Compound, Symmetry, System, Method, Remark, Result
fergusonite YNbO4, -, "substitutional zirconium impurity at the yttrium site (Zr_{Y}), in the growth that favours it most", r2SCAN with HSE06 band edges, further charges may be stable, formation energy at the VBM for charge state +1 -3.67 eV; formation energy at the VBM for charge state 0 0.57 eV
SrAgAl6 intermetallic, P4/mmm, "(1 0 0)-oriented surface, SrAgAl2 termination above 4 Al and, on the other side, 4 Al termination above SrAgAl2", r²SCAN, -, surface energy γ̄ (mean of top and bottom surfaces) 0.96 J/m2; mean direction-averaged surface stress (tensile positive) 1.8 N/m
pseudobrookite MgTi2O5, -, "substitutional chlorine impurity at the oxygen site (Cl_{O}), site 8f at 0 0.05 0.11", r2SCAN with HSE06 band edges, further charges may be stable, number of unpaired electrons in the +1 charge state 0.00; number of unpaired electrons in the 0 charge state 1
Ge(TeO3)2, P21/c, "N on O's site, site 4e at 0.29 0.15 0.99", r2SCAN with HSE06 band edges, -, zero-phonon line for electron capture in charge state 0 3.27 eV; reorganisation energy λ for electron capture by a centre of charge 0 1.16 eV; average phonon energy for electron capture in charge state 0 49 meV; lower bound on the Huang–Rhys factor S for electron capture in charge state 0 23.5; classical barrier for nonradiative electron capture in the 0 charge state 0.95 eV; emission maximum assuming radiative electron capture by a center of charge 0 2.10 eV
C4H7InO5(1 1 0) surface, Cmcm, "H termination above 2 H, C, CH, HO2 and C, from the bulk band edges", HSE, -, ionization energy 7.2 eV
AgZnInTe3 (silver zinc indium telluride), Cm, "(1 1 2)-oriented surface, AgZnInTe3 termination above AgZnInTe3, from the bulk band edges", r2SCAN+rVV10, -, electron affinity 4.2 eV
Y(SeH)Se, Pmn21, -, r2SCAN+rVV10, -, layer thickness z_max − z_min from atomic coordinates 6.69 Å; interlayer d-spacing of the bulk 8.25 Å; shortest interlayer contact distance d_min 3.06 Å
cubic Y2O3, Ia-3, Hf on Y's site next to interstitial H, PBE0, -, complex binding energy for Hf_{Y}^+ + H_{i}^+ -> (Hf_{Y}–H_{i})^2+ (energy released on pairing) -0.32 eV; complex binding energy for Hf_{Y}^+ + H_{i}^- -> (Hf_{Y}–H_{i})^0 (energy released on pairing) 0.33 eV; complex binding energy for Hf_{Y}^0 + H_{i}^- -> (Hf_{Y}–H_{i})^- (energy released on pairing) 0.16 eV